In2ScGa2AlN6 [Cm] by PBEsol -> theoretical density 5.610 g/cm³, nearest-neighbor distance averaged over all atoms 1.973 angstrom, lattice parameter along the a axis 12.19 angstrom, unit-cell edge length b 3.333 angstrom, c 7.903 angstrom, angle between the a and c axes of the conventional cell 104.6 deg
Zr4AsP7 [Pm] by PBEsol -> theoretical density 5.474 g/cm³, nearest-neighbor distance averaged over all atoms 2.594 angstrom, lattice parameter along the a axis 6.473 angstrom, unit-cell edge length b 3.504 angstrom, c 8.783 angstrom, angle between the a and c axes of the conventional cell 90.29 deg
SnSi2GeO8 [C2] by PBEsol -> theoretical density 3.386 g/cm³, nearest-neighbor distance averaged over all atoms 1.666 angstrom, lattice parameter along the a axis 7.138 angstrom, unit-cell edge length b 7.120 angstrom, c 7.248 angstrom, angle between the a and c axes of the conventional cell 90.01 deg
InGaAl4N6 [Cm] by PBE -> theoretical density 4.476 g/cm³, nearest-neighbor distance averaged over all atoms 1.923 angstrom, lattice parameter along the a axis 11.84 angstrom, unit-cell edge length b 3.206 angstrom, c 7.613 angstrom, angle between the a and c axes of the conventional cell 104.8 deg
CsRbB2C14 [Imm2] by PBEsol -> theoretical density 2.655 g/cm³, nearest-neighbor distance averaged over all atoms 1.634 angstrom, lattice parameter along the a axis 5.057 angstrom, unit-cell edge length b 11.54 angstrom, c 8.748 angstrom, average distance from Cs to its 12 nearest neighbors 3.289 angstrom
In2TeSe [P4/mmm] by PBE -> theoretical density 6.325 g/cm³, nearest-neighbor distance averaged over all atoms 3.055 angstrom, average distance from Te to its 6 nearest neighbors 3.059 angstrom, average distance from Se to its 6 nearest neighbors 3.059 angstrom
WMoTe3S [P3m1] by rVV10 -> theoretical density 7.904 g/cm³, nearest-neighbor distance averaged over all atoms 2.664 angstrom, lattice parameter along the a axis 3.492 angstrom, c 13.82 angstrom, average distance from Te to its 3 nearest neighbors 2.754 angstrom, average distance from S to its 3 nearest neighbors 2.490 angstrom
Pt3LiPd [P2/m] by PBEsol -> theoretical density 16.25 g/cm³, nearest-neighbor distance averaged over all atoms 2.676 angstrom, lattice parameter along the a axis 4.674 angstrom, unit-cell edge length b 2.718 angstrom, c 11.37 angstrom, angle between the a and c axes of the conventional cell 98.45 deg
In3AlSbP3 [Pmm2] by PBE -> theoretical density 4.474 g/cm³, nearest-neighbor distance averaged over all atoms 2.520 angstrom, lattice parameter along the a axis 4.266 angstrom, unit-cell edge length b 8.454 angstrom, c 6.031 angstrom, average distance from P to its 4 nearest neighbors 2.566 angstrom
PdCoIr2Si8 [Cmmm] by LDA -> theoretical density 7.457 g/cm³, nearest-neighbor distance averaged over all atoms 2.343 angstrom, lattice parameter along the a axis 7.918 angstrom, unit-cell edge length b 11.13 angstrom, c 3.912 angstrom, average distance from Co to its 8 nearest neighbors 2.313 angstrom
Sn2PbCdZnSe5 [Cm] by PBE -> theoretical density 6.354 g/cm³, nearest-neighbor distance averaged over all atoms 2.750 angstrom, lattice parameter along the a axis 13.87 angstrom, unit-cell edge length b 4.088 angstrom, c 10.41 angstrom, angle between the a and c axes of the conventional cell 115.8 deg
Au4CuAgSn6 [P3m1] by r2SCAN -> theoretical density 10.39 g/cm³, nearest-neighbor distance averaged over all atoms 2.765 angstrom, lattice parameter along the a axis 4.324 angstrom, c 16.49 angstrom, average distance from Cu to its 8 nearest neighbors 2.717 angstrom, average distance from Ag to its 8 nearest neighbors 2.852 angstrom
tetragonal strontium hafnium oxide [I4/mcm] by PBE -> theoretical density 7.508 g/cm³, nearest-neighbor distance averaged over all atoms 2.194 angstrom, lattice parameter along the a axis 5.776 angstrom, c 8.329 angstrom, average distance from Hf to its 6 nearest neighbors 2.087 angstrom [lab value: SrHfO3 (perovskite): density 7.74 g/cm³ (from unit-cell volume)]
Sn3GeTeSe3 [Cm] by PBEsol -> theoretical density 6.140 g/cm³, nearest-neighbor distance averaged over all atoms 2.820 angstrom, lattice parameter along the a axis 8.538 angstrom, unit-cell edge length b 8.468 angstrom, c 5.935 angstrom, angle between the a and c axes of the conventional cell 90.05 deg
InGa3PSb3 [Pm] by PBEsol -> theoretical density 5.385 g/cm³, nearest-neighbor distance averaged over all atoms 2.537 angstrom, lattice parameter along the a axis 7.416 angstrom, unit-cell edge length b 4.265 angstrom, c 7.447 angstrom, angle between the a and c axes of the conventional cell 109.5 deg
TaWO4 [P-421m] by r2SCAN -> theoretical density 10.29 g/cm³, nearest-neighbor distance averaged over all atoms 1.995 angstrom, lattice parameter along the a axis 4.931 angstrom, c 5.691 angstrom, average distance from Ta to its 6 nearest neighbors 2.065 angstrom
V4Fe4BiSb3 [P-43m] by r2SCAN -> theoretical density 8.584 g/cm³, nearest-neighbor distance averaged over all atoms 2.495 angstrom, lattice parameter along the a axis 5.786 angstrom, average distance from Sb to its 4 nearest neighbors 2.495 angstrom, average distance from Bi to its 4 nearest neighbors 2.538 angstrom
RuPtRh2Ni2 [C2/m] by PBEsol -> theoretical density 13.39 g/cm³, nearest-neighbor distance averaged over all atoms 2.587 angstrom, lattice parameter along the a axis 4.581 angstrom, unit-cell edge length b 7.870 angstrom, c 4.522 angstrom, angle between the a and c axes of the conventional cell 109.5 deg
AgBiBa6N2 [P-6m2] by PBEsol -> theoretical density 5.997 g/cm³, nearest-neighbor distance averaged over all atoms 2.867 angstrom, lattice parameter along the a axis 7.543 angstrom, average distance from Bi to its 12 nearest neighbors 3.885 angstrom, average distance from Ag to its 12 nearest neighbors 3.887 angstrom
Na2BrCl [P4/mmm] by PBEsol -> theoretical density 2.796 g/cm³, nearest-neighbor distance averaged over all atoms 2.881 angstrom, average distance from Br to its 6 nearest neighbors 2.883 angstrom, average distance from Cl to its 6 nearest neighbors 2.883 angstrom
ScIn2Al3N6 [Cm] by PBE -> theoretical density 4.694 g/cm³, nearest-neighbor distance averaged over all atoms 1.980 angstrom, lattice parameter along the a axis 12.17 angstrom, unit-cell edge length b 3.324 angstrom, c 7.937 angstrom, angle between the a and c axes of the conventional cell 104.5 deg
Sn3Ge2C3 [Cmm2] by PBEsol -> theoretical density 6.139 g/cm³, nearest-neighbor distance averaged over all atoms 1.996 angstrom, lattice parameter along the a axis 5.991 angstrom, unit-cell edge length b 7.283 angstrom, c 6.663 angstrom, avg. NN distance (C) 1.401 angstrom
InGa3Al2As6 [Cm] by PBE -> theoretical density 4.657 g/cm³, nearest-neighbor distance averaged over all atoms 2.495 angstrom, lattice parameter along the a axis 21.34 angstrom, unit-cell edge length b 4.097 angstrom, c 6.747 angstrom, angle between the a and c axes of the conventional cell 90.00 deg
Hf2GeSi3N8 [Cm] by PBEsol -> theoretical density 7.102 g/cm³, nearest-neighbor distance averaged over all atoms 1.864 angstrom, lattice parameter along the a axis 10.11 angstrom, unit-cell edge length b 5.821 angstrom, c 6.046 angstrom, angle between the a and c axes of the conventional cell 124.6 deg